Task: estimate the r2SCAN with spin–orbit coupling result for LaScO2Se (space group Cmcm).
Answer: energy separation of the spin-split valence bands 0.00 meV, valence-band linear Rashba/Dresselhaus spin-splitting coefficient 0.00 eV Å, spin splitting Δ_CB 0.00 meV and conduction-band spin-splitting coefficient α 0.00 eV Å